tetragonal Zr-Pd-Au compound Zr2Pd9Au (space group P4/mmm) by r2SCAN meta-GGA → average interband ε₂ between 800 and 2500 nm 24
cubic W-Al compound W3Al (space group Pm-3n) by r2SCAN meta-GGA → minimum W–W interatomic distance 2.49 angstrom, NN W–Al separation 2.78 angstrom